## Ca₃Zn₂Ga₉ (C2/m), Ta_Ca (12-fold site), 1 of 6 replaced
HSE06 results
density of states within about 0.4 eV of the Fermi level: 0.271 states/eV per atom

## Ca₃Mg₂Au₃ (P6₃/mcm), Mg_Ca⁰, periodic cell with 32 atoms
PBEsol results
density of states within about 0.4 eV of the Fermi level: 0.526 states/eV per atom

## fcc iridium
LDA results
density of states within about 0.4 eV of the Fermi level: 0.951 states/eV per atom

## Ti5Sn3 (P63/mcm, No. 193), substitutional K impurity at the Ti site (15-fold site), site fraction 1/20
r2SCAN+SOC results
density of states within about 0.4 eV of the Fermi level: 0.831 states/eV per atom

## SrAuAg (Pnma)
optB88-vdW results
remark: doubtful
density of states within about 0.4 eV of the Fermi level: 0.367 states/eV per atom

## La6AlBi (P4/mmm), Ga substituting for Al, 1 in 4
optB86b-vdW results
density of states within about 0.4 eV of the Fermi level: 1.265 states/eV per atom

## TiTaMoRu (F4̄3m)
HSE06 results
density of states within about 0.4 eV of the Fermi level: 0.604 states/eV per atom

## LaCuAs (Cmcm)
vdW-DF-cx results
density of states within about 0.4 eV of the Fermi level: 0.621 states/eV per atom

## Mn₄Fe₂GeSi (P4̄m2), Si_Mn⁰ (site 3 of 3), periodic cell with 32 atoms
PBEsol results
remark: doubtful
density of states within about 0.4 eV of the Fermi level: 0.639 states/eV per atom
spin polarisation near the Fermi level: 63.49 %
net spin moment of the cell: 19.02 μB
largest spin moment on one atom: 2.420 μB

## MoAl5 (R-3c)
BEEF-vdW results
density of states within about 0.4 eV of the Fermi level: 0.273 states/eV per atom

## Fe2N (P-31m), Al substituting for Fe, 5.56% Al
PBEsol results
density of states within about 0.4 eV of the Fermi level: 1.016 states/eV per atom
spin polarisation near the Fermi level: -36.64 %
net spin moment of the cell: 19.53 μB
largest spin moment on one atom: 1.665 μB

## Co₂₁Ga₂B₆ (Fm3̄m), C_B, 1 of 6 replaced
r2SCAN+rVV10 results
density of states within about 0.4 eV of the Fermi level: 0.898 states/eV per atom
spin polarisation near the Fermi level: -57.43 %
net spin moment of the cell: 26.18 μB
largest spin moment on one atom: 2.027 μB

## Sr4Mg2In6Al7Cd (P-42m), far pair
r2SCAN+rVV10 results
density of states within about 0.4 eV of the Fermi level: 0.255 states/eV per atom

## L10 PdCd, Cd_Pd⁰, periodic cell with 32 atoms
r2SCAN results
density of states within about 0.4 eV of the Fermi level: 0.326 states/eV per atom

## Ca₂ZnNAs (P4/mmm)
r2SCAN results
density of states within about 0.4 eV of the Fermi level: 0.090 states/eV per atom

## fcc rhodium metal, Mg_Rh, 1 of 27 replaced
optB88-vdW results
density of states within about 0.4 eV of the Fermi level: 1.418 states/eV per atom